compound, space group, functional, c33 [GPa], c44 [GPa], Voigt-Reuss-Hill Poisson ratio ν_VRH, aggregate compressional wave velocity V_P [km s⁻¹], transverse sound velocity v_t of the polycrystalline aggregate [km s⁻¹], θ_D from the mean sound velocity [K]
tetragonal K2CdGeO4, "I-4, tetragonal", GGA-PBEsol, 42.90, 26.33, 0.364, 4.136, 1.915, 252.0